{"formula": "polar orthorhombic hafnia-structured zirconia(110)–copper(001) interface", "xc": "r2SCAN+rVV10", "interlayer distance at the interface [angstrom]": 2.08}